r2SCAN meta-GGA predicts that Ruddlesden–Popper V₂Sr₃O₇ (remark: the magnetic order is undecided) has a largest atomic moment of 0.81 μB, a magnetisation of 0.16 T, a size of the spin polarisation at Fermi level of 100 % and a lead of parallel spins over the best other order of 0.0 meV per magnetic atom.

r2SCAN meta-GGA gives Hf6Ga2O (Fm-3m) a formation energy of -0.78 eV per atom.

r²SCAN+D3 gives Be₂LiNOF₆(202̄1) (P3₁21, #152) (remark: perhaps lowered by a distortion) a surface energy of 0.44 J/m².

the Bethe-Salpeter equation (on r²SCAN's bands) gives TlLi₃F₆ (P31c, #159) (gap: G0W0) a binding energy of the lowest singlet exciton by the Bethe-Salpeter equation of 1.475 eV, a height of the first bright exciton above the lowest singlet of 82 meV, a separation of the lowest singlet from the first that isn't dark of 42 meV, a total oscillator strength of the first bright exciton of 0.43 per nm³, a best-polarised oscillator strength of the first bright exciton of 1.3 per nm³ and a height of the lowest singlet exciton above the lowest triplet of 1008.2 meV.